First-principles data

m-HfO₂(001), bare and reconstructed, then with O replaced by 2 Cl at 2.8 per nm², recoil ejection of HfCl from the surface, kick along the outward surface normal applied to HfCl as a unit, bridging ligands included, 5 Hf-O, 1 Hf-Cl and 1 Cl-Hf surface bonds, Hf 3.62 Å beneath the topmost atom, 1.06 nm² supercell, T = 0 K
functional: r2SCAN meta-GGA
mean d_Hf-O to the surface prior to the kick: 2.20 angstrom
length of the Hf-Cl bond anchoring it to the surface prior to recoil: 2.89 angstrom
length of the Cl-Hf bond anchoring it to the surface prior to recoil: 2.57 angstrom
Hf-Cl bond length within the group before the kick: 2.59 angstrom
total QTAIM charge of the group prior to recoil: 1.88 e
net atomic charge from Bader analysis of the Hf atom about to be kicked: 2.56 e